Computed values

Within rev-vdW-DF2, the band of the Si-O stretch of OH bonded to Si (mixed with the motion of the slab's own bonds; bend of OH bonded to Si; 2 modes per cell) at the reacting site before the step O-SiMe3* + MgCp2 → O-Mg(C5H5)* + Si(C5H5)Me3 (earlier: SiMe3(NMe2) binds at O-H and loses NMe2 as HNMe2) on (101) surface of α-cristobalite SiO<sub>2</sub> with 4.9 Q³ silanols/nm² (cell area 1.6 nm²) (remark: such values missed their lab check in r2SCAN+rVV10) is found to have a harmonic vibrational frequency (intensity-weighted average) of 948 cm-1.